DFT results

## NbCaB$_{4}$ in #191, (11-20) face, 4.6 Å film
SOGGA results
work function Φ: 3.6 eV

## Zr$_{2}$SSe$_{3}$ in #31, sheet, 2 layers
r2SCAN+rVV10 results
cleavage energy: 0.3 J m-2

## InBaTeO$_{6}$ in #149, (11-20) face, 8.2 Å film
DFT-PBEsol results
computed bandgap energy: 0.0 eV

## L12 Pd$_{3}$Mn, (111) face, 11.1 Å film
DFT (LDA) results
remark: doubtful
N(E) within ~0.2 eV of E$_{F}$: 1.047 states/eV per atom